First-principles data

We ran r2SCAN+rVV10+SOC on the (100) surface plane of InNbTa [I4mm, tetragonal] (3.5 Å thick film) and found that its DOS within ~0.2 eV of EF is 1.392 states/eV per atom.
We ran LDA on a (010) thin film of NbTa₂Sc₃C₆ (film thickness ca. 14 Å, Miller–Bravais indices {11-20} in the hexagonal parent, Zr substitution at the outermost Sc positions) and found that its DOS within ~0.2 eV of EF is 0.302 states/eV per atom.
When a (100) thin film of Au₇Pd₅ (film thickness ca. 13 Å, Miller–Bravais indices {10-12} in the hexagonal parent, Cd substitution at the outermost Au positions) is calculated with HISS, the DOS within ~0.2 eV of EF is 0.235 states/eV per atom.
When CrMoV₂ [P4/mmm, tetragonal] is calculated with HSE06, the DOS within ~0.2 eV of EF is 0.633 states/eV per atom and the mean Fermi velocity ⟨vF⟩ is 6.217 10⁵ m/s.
We ran PBEsol on the (110) surface of Mg3ZnAl [C2/m] (8.4 Å film) and found that its DOS within ~0.2 eV of EF is 0.471 states/eV per atom.
We ran PBEsol on the (10-10) surface of SrIrRh2Ga4 [R-3m] (4.8 Å film) and found that its DOS within ~0.2 eV of EF is 0.635 states/eV per atom.
We ran r2SCAN+rVV10 on the (11-20) surface of LaFe2Si [R-3m] (6.1 Å film) and found that its DOS within ~0.2 eV of EF is 0.886 states/eV per atom, its degree of spin polarisation around EF is -29.61 % and its largest single-site spin moment (m_max) is 2.684 μ_B.
We ran optB88-vdW on the (001) surface plane of ordered Sr₀.₇Ca₀.₃ [P1̄, triclinic] (10.2 Å thick film) and found that its DOS within ~0.2 eV of EF is 1.348 states/eV per atom.
We ran PBEsol+D3(BJ) on the (0001) surface plane of GaMg₂ [P6₃/mmc, hexagonal] (14.4 Å thick film) and found that its DOS within ~0.2 eV of EF is 0.396 states/eV per atom.
We ran r2SCAN on the (100) surface of CaPtZnAl2 [I4mm] (10.3 Å film) and found that its DOS within ~0.2 eV of EF is 0.541 states/eV per atom.
When the (001) surface of Ag2Cu3 [I4/mmm] (8.7 Å film) is calculated with r2SCAN, the DOS within ~0.2 eV of EF is 0.287 states/eV per atom.
When CoTi₃S₆ [R3̄, rhombohedral] is calculated with rev-vdW-DF2, the DOS within ~0.2 eV of EF is 0.531 states/eV per atom.
When the (110) surface plane of SnPt₄Sc₅ [P4/mmm, tetragonal] (9.2 Å thick film) is calculated with MGGAC, the DOS within ~0.2 eV of EF is 0.433 states/eV per atom.
When the (010) surface plane of TiSi (titanium monosilicide) [Cmcm, orthorhombic] (9.3 Å thick film) is calculated with vdW-DF2, the DOS within ~0.2 eV of EF is 0.863 states/eV per atom.
When the (001) surface plane of SnZr₂ [Pnma, orthorhombic] (4.6 Å thick film) is calculated with r2SCAN+SOC, the DOS within ~0.2 eV of EF is 1.088 states/eV per atom.
We ran PBEsol on the (110) surface plane of SnGa₅Ti₄ [P4/m, tetragonal] (4.5 Å thick film) and found that its DOS within ~0.2 eV of EF is 1.380 states/eV per atom.
When the (010) surface plane of Ag₃O₄ (trisilver tetroxide) [P2₁/c, monoclinic] (13.8 Å thick film) is calculated with r2SCAN, the DOS within ~0.2 eV of EF is 0.521 states/eV per atom.
We ran HISS on SnNi₂ [P6₃/mmc, hexagonal] and found that its DOS within ~0.2 eV of EF is 0.371 states/eV per atom.
We ran LDA on the (112̄0) surface plane of NiCo₂Ir [P6̄m2, hexagonal] (5.2 Å thick film) and found that its DOS within ~0.2 eV of EF is 1.766 states/eV per atom, its degree of spin polarisation around EF is -39.69 % and its largest single-site spin moment (m_max) is 1.901 μ_B.
We ran HSE06 on the (110) surface plane of Cu₅Rh [P4/mmm, tetragonal] (3.7 Å thick film) and found that its DOS within ~0.2 eV of EF is 0.488 states/eV per atom.
We ran r2SCAN on the (11-20) surface of Ti4AuC2Sb [P-6m2] (7.8 Å film) and found that its DOS within ~0.2 eV of EF is 0.571 states/eV per atom.
We ran LDA on Ag₆Sr₂Ba [P6/mmm, hexagonal] and found that its DOS within ~0.2 eV of EF is 0.360 states/eV per atom.
When the (110) surface plane of Pt₃Ru₄ [I4/mmm, tetragonal] (5.7 Å thick film) is calculated with r2SCAN, the DOS within ~0.2 eV of EF is 1.085 states/eV per atom.
When a (110) thin film of HgPt (around 8 angstroms thick, outermost mercury swapped out for manganese) is calculated with HSE06, the DOS within ~0.2 eV of EF is 0.234 states/eV per atom, the degree of spin polarisation around EF is 6.40 % and the largest single-site spin moment (m_max) is 4.601 μ_B.
When ScPt2Zn [I-4m2] is calculated with r2SCAN+rVV10, the DOS within ~0.2 eV of EF is 0.320 states/eV per atom and the mean Fermi velocity ⟨vF⟩ is 6.119 10⁵ m/s.
When the (110) surface plane of Cu₃Ag₇ [P4/mmm, tetragonal] (4.0 Å thick film) is calculated with r2SCAN, the DOS within ~0.2 eV of EF is 0.290 states/eV per atom.
When the (001) surface of CoRuP2 [P21/m] (11.5 Å film) is calculated with r2SCAN+rVV10 (remark: doubtful), the DOS within ~0.2 eV of EF is 0.442 states/eV per atom.
We ran HSE06 on the (100) surface plane of AgMgBaGe₂ [I4̄m2, tetragonal] (4.5 Å thick film) (remark: doubtful) and found that its DOS within ~0.2 eV of EF is 0.367 states/eV per atom.
We ran r2SCAN on the (010) surface of MoNiB2 [P21/m] (4.5 Å film) and found that its DOS within ~0.2 eV of EF is 0.637 states/eV per atom.
We ran HISS on the (101̄1) surface plane of Ni₆Nb₂Ta₅ [R3̄m, rhombohedral] (8.3 Å thick film) and found that its DOS within ~0.2 eV of EF is 0.608 states/eV per atom.
We ran N12 on the (001) surface plane of PtCo₂ [I4₁/amd, tetragonal] (21.9 Å thick film) and found that its DOS within ~0.2 eV of EF is 1.287 states/eV per atom, its degree of spin polarisation around EF is -65.05 % and its largest single-site spin moment (m_max) is 1.813 μ_B.
When the (10-11) surface of Cr2Pd2C [R-3m] (4.8 Å film) is calculated with r2SCAN+rVV10 (remark: doubtful: the run may have ended in a false, metastable or unconverged electronic or spin state), the DOS within ~0.2 eV of EF is 0.888 states/eV per atom, the degree of spin polarisation around EF is 39.74 % and the largest single-site spin moment (m_max) is 2.621 μ_B.